* slab model of the orthorhombic Pbcn Hf₀.₅Zr₀.₅O₂ (110) surface (free-standing, 4 cation layers), indexing cell: 5.0 × 5.7 × 5.2 Å, cation order: alternating Hf/Zr planes, H₂O coverage: 3 per 39 Å² cell on each face: r2SCAN+rVV10 (remark: not checked against measurements; it may have no barrier to the lower form; some molecules are loosely bound and turn easily; sensitive to the arrangement of H; only metastable) mean cation–O bond length for 3-coordinate O on the lower-vacuum-level side 2.11 Å, average Bader charge Q_B of oxygen with 3 neighbouring cations at the face where the vacuum level is lower -1.33 e, average bond distance d_avg on the lower-vacuum-level face for OH coordinated by 1 cation 2.09 Å, average Bader charge of OH bonded to 1 cation on the surface with the lower vacuum level -0.68 e, average cation–OH bond length for OH coordinated to 2 cations on the lower-vacuum-level face 2.17 Å, mean Bader charge on OH coordinated to 2 cations on the lower-vacuum-level side -0.70 e